First-principles data

| Crystal | Symmetry | System | Theory | Remark | Result |
|---|---|---|---|---|---|
| bare Si0.5Ge0.5(100), with buckled dimers (p(2×2)) | - | surface Ge atom (bonded to Si and 2 Ge, and to Si of the adsorbate; 0.3 Å below the adsorbate-free surface's top heavy atom) beside reacted SiMe3Cl (split into C3H9Si (on Ge) and Cl (on Si)), coverage 0.82 per nm² | r²SCAN ΔSCF on r²SCAN+rVV10 geometries | its lab check passed, but had no case like this; one random arrangement of the alloy; a 3p hole stands in for the 3d one; other products may be lower | binding energy Eb of the germanium 3d5/2 level with respect to the vacuum level of the surface without adsorbates (calibrated to one measured line) 33.85 eV; ΔBE(Ge 3d5/2) vs. the substrate peak -0.07 eV; initial-state contribution to the Ge 3d5/2 core-level shift relative to the substrate peak -0.12 eV; relaxation contribution to the Ge 3d5/2 chemical shift with respect to the substrate peak 0.05 eV |
| gas-phase ligand exchange between GeH4 and SiH2Cl2 to form GeH3Cl and SiH3Cl | - | - | transition-state theory with Eckart tunneling on ωB97M-V//ωB97X-D3(BJ) | not checked against measurements | log10 of the high-pressure-limit rate constant (cm³ molecule⁻¹ s⁻¹) at 100 °C -39.1; log10 of the high-pressure-limit rate constant (cm³ molecule⁻¹ s⁻¹) at 200 °C -33.5; log10 of the high-pressure-limit rate constant (cm³ molecule⁻¹ s⁻¹) at 300 °C -29.7; log10 of the high-pressure-limit rate constant (cm³ molecule⁻¹ s⁻¹) at 400 °C -27.1 |
| α-quartz SiO2 | P3221 | F on O's site next to Mg on Si's site, charge 0, spin 1/2, about C1 symmetry, nucleus: O with 1 Si at 1.57 Å and 1 Mg at 1.82 Å, 2.97 Å from the atom with the most spin | HSE06 hybrid DFT | HSE06, which gave the structure, may spread the hole too far | local p-channel spin population (PAW-sphere projection) 0.029 electrons |
| gas-phase reaction Hf(CH3O)(MeCp)2(CH3) + Si(NH2)4 → Hf(NHSi(NH2)3)(CH3O)(MeCp)(CH3) + MeCpH | - | second reactant: a molecular model of an amino group; surface modeled: silicon nitride; MeCpH: 1-methylcyclopentadiene | ωB97X-D3(BJ) | - | d(H–C) of the new bond in the second product 1.11 angstrom; MBO(H–C) for the new bond in the second product 0.92 |
| anatase TiO2:Sr,Ta (1 Sr and 2 Ta at Ti sites, 8-formula-unit cell) | - | lowest arrangement found, stress-free, space group P1, the ideal anatase cell's axes a ≤ b | DFT-LDA | not checked against measurements; the cell is polar, so this may be a frozen ferroelectric's response; includes local shifts around the defects | ionic polarization P_ion (nominal charges) 11.1 μC/cm² |
| (2,4-dimethylpentadienyl)(ethylcyclopentadienyl)ruthenium adsorbed on bare W(110) | - | coverage 0.88 per nm², intact | r²SCAN+rVV10 | partly dissociated, with a bond stretched by over 18% | length of the shortest adsorbate-to-surface Ru-W bond 2.70 angstrom; length of the shortest adsorbate-to-surface C-W bond 2.23 angstrom; length of the shortest adsorbate-to-surface H-W bond 2.02 angstrom; largest change in d(Ru–C) from the free to the adsorbed molecule 0.881 angstrom; largest change in d(C–H) from the free to the adsorbed molecule 0.081 angstrom; largest adsorption-induced change in C-C bond length 0.063 angstrom |
| brookite (TiO2)_8 containing 4 substitutional Ce at Ti positions | - | one quasi-random cell, stress-free, space group P1 | r²SCAN+rVV10 | not checked against measurements; the brookite cell is partly reconstructed; the brookite cell's phonons weren't tested | average bond length at the Ce sites 2.251 angstrom; effective coordination number of Ce 6; average bond length at the Ti sites 1.932 angstrom; effective coordination number of Ti 5.2 |
| elementary step SiClI3* → SiI3* + Cl* at the Ni/Si-terminated (111) surface of NiSi | - | - | harmonic transition-state theory on optB88-vdW//rev-vdW-DF2 | the same calculation in rev-vdW-DF2 missed its lab check on barriers; the path may rise further; a lower path, on which other bonds change too, may exist; only an estimate, as no saddle converged | log10 k_fwd (s⁻¹) at 200 °C 8.2; log10 k_fwd (s⁻¹) at 300 °C 9.0; log10 k_fwd (s⁻¹) at 400 °C 9.5; log10 of the site-normalized backward rate constant in s⁻¹ at unit coverages, 300 °C -6.4; log10 of the reactive sticking coefficient at 300 °C -1.3 |